Simulation summary

Cu₃Zn (I4/mmm, #139) by r²SCAN → B0 149 GPa
AlSbO4 (Cmmm) by r²SCAN → orientationally averaged coefficient of linear thermal expansion αL at 300 K from fully quasiharmonic r²SCAN calculations 4.6 10⁻⁶/K, fraction of the positive contribution to thermal expansion canceled by modes with negative Grüneisen parameters at 300 K (r2SCAN) 1 %, phonon thermal conductivity divided by linear expansion coefficient at 300 K from r2SCAN 9.72 MW/m
AgScO2 (P2/c), wavelength: 193 by HSE06 with independent particles, at long wavelengths → static refractive index (HSE06, independent-particle approximation) 2.14, long-wavelength birefringence in the independent-particle approximation with HSE06 bands 0.092
W₂OsN (P6₃/mmc, #194) by r²SCAN → atomic volume 12.5 A^3/atom
ZrTiN2 (R-3m) by r²SCAN → density ρ 6.43 g/cm^3, cohesive energy (E_coh) 6.87 eV atom⁻¹, DOS at EF 0.39 per eV per atom
TbNiAl4Ge2 (R-3m) by r²SCAN → 300 K resistivity of 8-nm-wide square nanowires calculated with the r²SCAN functional 36.2 uOhm cm
MgNbB₄ (P6/mmm, #191) by GGA-PBEsol → total magnetic moment per atom 0.00 μ_B/atom
LiRuP (P4/nmm, #129) by GGA-PBEsol → atomic volume 15.0 A^3/atom
Rb₃NaLuTaO₆ (C2, #5) by r2SCANh, of the electrons alone, at long wavelengths → birefringence 0.041, refractive index (RI) 1.828
Ti7Pd9Sb9 (C2) by GGA-PBEsol → atomic volume 20.6 A^3/atom
NiCuAl₃Ge(11-20) slab (R3m, #160), NM calculation by r²SCAN → surface energy γ 1.42 J/m²
anatase (TiO₂) by r2SCAN with the gap of HSE06, with independent particles → maximum principal index of refraction at λ = 450 nm 2.49
AlSiP (P3m1, #156) by r2SCAN+rVV10 → density ρ 2.34 g/cm^3, energy relative to the most stable decomposition products 36 meV/atom, cohesive energy (E_coh) 4.49 eV atom⁻¹
LiBe₂BO₄ (Pc, #7) by HSE → calculated lowest direct bandgap 9.29 eV
HgZnTe2 (I-42d) by an optimally tuned hybrid (PBE-based, with a spin-orbit correction) → calculated Eg,dir − Eg,fund (OT hybrid functional) 0.00 eV
SO2 (Imm2) by HSE06+D3 → formation enthalpy -0.98 eV atom⁻¹
PbHf3O8 (P-4m2) by HSE → calculated lowest direct bandgap 3.41 eV, density ρ 8.33 g/cm^3, energy relative to the most stable decomposition products 33 meV/atom
Cu7Ni2Te12 (P-31m) by r2SCAN+rVV10 → total magnetic moment per atom 0.00 μ_B/atom
Sr4PbO5 (I4) by r²SCAN → total magnetic moment per atom 0.00 μ_B/atom
RuGaAl (I4mm) by r²SCAN → total magnetic moment per atom 0.00 μ_B/atom
Co4Ni3Cu (P-6m2) by phonons alone in PBEsol, with the spins held in order, at 300 K → intrinsic (phonon-limited) resistivity ρ at 300 K 2.88 uOhm cm, electron mean free path due to electron-phonon scattering at 300 K 50.6 nm
Mn3Pt (P63/mmc) by r²SCAN → solar absorptance of a flat surface 44 %, daylight transmittance at a film thickness of 10 nm 20 %, quasi-static Q_LSPR (−ε1/ε2) at 633 nm 0.00, reflectance at 633 nm 54 %
BaMgTaN₃ (Cmcm, #63) by r²SCAN → formation enthalpy -1.32 eV atom⁻¹
Cs₄Al₂O₄(O₂) (C2, #5) by r2SCAN0 → optical permittivity ε_opt 2.67, lowest zone-center optical phonon frequency 28 1/cm, highest zone-centre vibrational frequency including the LO shift 963 1/cm
Cs5GeBi2As (Pnma), temperature: 300 by Boltzmann equation in r2SCAN → κl,avg (300 K, phonon BTE, r2SCAN) 0.24 W/mK, lattice contribution to the thermal conductivity along the least conducting axis at 300 K, calculated by solving the BTE with the r²SCAN functional 0.20 W/mK, lattice thermal conductivity anisotropy ratio κ_max/κ_min at 300 K (BTE, r2SCAN) 1.53, mean relative phonon linewidth at 300 K (r2SCAN) 5.0 %, off-diagonal share of κ_lat at 300 K with the r2SCAN meta-GGA 42 %
ReRuOs (Cmcm) by r²SCAN → shear modulus 239 GPa, E 596 GPa
Cs₂TlIBr₂ (P-3m1, #164) by r²SCAN → total magnetic moment per atom 0.00 μ_B/atom
Hf₄Nb₂O₁₃ (Ima2, #46) by r²SCAN → atomic volume 10.5 A^3/atom
GaAsHI (P3m1) by HSE06+D3 → formation enthalpy -0.26 eV atom⁻¹
Cr₂SiO₅ (I4₁/amd, #141), temperature: 600 by Boltzmann equation in r2SCAN → mean ratio of phonon line width to phonon frequency at 600 K (DFT-BTE, r2SCAN) 2.00 %, wave-like tunneling fraction of the lattice thermal conductivity at 600 K from the Boltzmann transport equation with r2SCAN 6.91 %
CuPdO₂ (P4₂/mmc, #131) by r2SCAN+U → density ρ 7.19 g/cm^3, energy relative to the most stable decomposition products 28 meV/atom
PaIrSn (F-43m, #216) by r²SCAN → total magnetic moment per atom 0.00 μ_B/atom